{"formula": "rhombohedral NbSTe", "sg": "#160", "xc": "PET-OMAD-S (machine-learned potential)", "formation energy [eV/atom]": -0.80}
{"formula": "rhombohedral IrCo₂Ni", "sg": "#166", "xc": "PBE", "remark": "not the ground state", "formation energy [eV/atom]": 0.08}
{"formula": "rhombohedral SrHfO₂", "sg": "#160", "xc": "MACE-MPA-0 (machine-learned potential)", "formation energy [eV/atom]": -2.59}
{"formula": "trigonal Cd₃STe₂", "sg": "#156", "xc": "PET-OMat-S (machine-learned potential)", "formation energy [eV/atom]": -0.48}
{"formula": "monoclinic TaW₇", "sg": "#10", "xc": "r2SCAN", "remark": "doubtful: it includes the strain energy of another functional's geometry", "formation energy [eV/atom]": -0.04}
{"formula": "rhombohedral MnRuPt₄Al₂", "sg": "#166", "xc": "PET-OMat-S (machine-learned potential)", "formation energy [eV/atom]": -0.48}
{"formula": "orthorhombic RuCoNiSi₆", "sg": "#44", "xc": "PBEsol", "formation energy [eV/atom]": -0.47}
{"formula": "tetragonal Zn₃S₂Se", "sg": "#119", "xc": "PBE", "formation energy [eV/atom]": -0.82}
{"formula": "wurtzite mercury sulfide", "case": "wurtzite starting geometry", "xc": "LDA", "formation energy [eV/atom]": -0.46, "measured": "HgS (red, P3121): formation enthalpy = -58.6 kJ/mol, or -0.304 eV/atom (298 K)"}
{"formula": "monoclinic SbGa₃Al₂N₆", "sg": "#8", "xc": "PET-OMat-S (machine-learned potential)", "formation energy [eV/atom]": -0.50}
{"formula": "orthorhombic Fe₃NiB₄", "sg": "#44", "xc": "PBEsol", "formation energy [eV/atom]": -0.42}
{"formula": "rhombohedral InGaO₃", "sg": "#155", "xc": "LDA", "formation energy [eV/atom]": -2.00}
{"formula": "trigonal In₂GaPSb₂", "sg": "#156", "xc": "PET-MAD-S 1.6 (machine-learned potential)", "formation energy [eV/atom]": -0.24}
{"formula": "HfTi3C2N2", "sg": "Pmm2", "xc": "PBEsol", "formation energy [eV/atom]": -1.47}
{"formula": "orthorhombic titanium orthosilicate", "sg": "#46", "xc": "revTPSS", "remark": "doubtful: it includes the strain energy of another functional's geometry", "formation energy [eV/atom]": -2.81}
{"formula": "trigonal Pb₂CGe", "sg": "#156", "xc": "PBE", "formation energy [eV/atom]": 1.00}